First-principles data

Within HSE06, neutral Si on the Ge site in GeNi5Si [P4/mmm] (28-atom cell, from the pure elements) (remark: doubtful: it includes the strain energy of another functional's geometry) is found to have an energy of formation of -0.53 eV.
Within PBEsol+D3(BJ), a 2D form of BiSbSeTe2 [R3m] (3 layers) (remark: doubtful) is found to have a CBM depth below vacuum of 5.17 eV.
Within MS-PBEl, a neutral missing Sb atom (site 1 of 3) in Ga3In4Sb7 [R3] (28-atom cell, from the pure elements) (remark: doubtful: it includes the strain energy of another functional's geometry) is found to have an energy of formation of 2.39 eV.
ordered Cd0.8Mg0.2Se0.1S0.1Te0.8 [P1] was studied in HSE06, where its volume equals 33.1 A^3/atom.
Within PBEsol, AlAs2Ga4N3 [P1] is found to have a volume of 14.9 A^3/atom.
Within TASK, Cl incorporated on the Te sublattice in ordered Cd0.5Zn0.5S0.75Te0.25 [R3m] (1 in 4) is found to have a calculated largest energy gap near the Fermi level of 1.938 eV and a calculated energy of the lowest unoccupied state relative to the highest occupied state of 0.000 eV.
The (001) surface of NpS2 [P4/nmm] (7.5 Å film) was studied in HSE06, where its net magnetization equals 1.26 μ_B/atom.
F6PtRb [R-3m] was studied in OFR2, where its average DOS within approximately ±0.4 eV of the Fermi level equals 0.942 states/eV per atom.
Within HSE06, the (110) facet of HfNbSi6Ti [Imm2] (4.6 Å film) (remark: doubtful) is found to have an average DOS within approximately ±0.2 eV of the Fermi level of 0.353 states/eV per atom.
A film with its surfaces parallel to the (001) planes of CuSn2 (about 12 Å thick) was studied in HSE12, where its calculated band gap equals 0.00 eV.
A film with its surfaces parallel to the (10-10) planes of Ag2Ga2MgSr (about 12 Å thick, with Hg for the outermost Ag) was studied in vdW-DF3-opt1, where its work function φ equals 4.36 eV.
Fe2Ni [Cmcm] was studied in PBEsol, where its lattice parameter a equals 3.536 Å, its lattice constant b equals 10.88 Å, its lattice parameter c equals 3.398 Å, its density ρ equals 8.657 g/cm3, its average nearest-neighbor distance equals 2.445 Å and its smallest interatomic separation equals 2.430 Å.